DFT results

Task: estimate the PET-MAD-S 1.6 (machine-learned potential) result for GeSn5C2 in R3m, rhombohedral.
Answer: elastic stiffness coefficient c11 88.78 GPa, elastic stiffness coefficient c12 45.09 GPa, elastic stiffness coefficient c13 44.75 GPa, elastic stiffness coefficient c33 108.8 GPa and elastic stiffness coefficient c44 -9.48 GPa

Q: What does PET-OMAD-S (machine-learned potential) give for YVB4 in Pmmm, orthorhombic?
A: The formation energy is -0.63 eV per atom.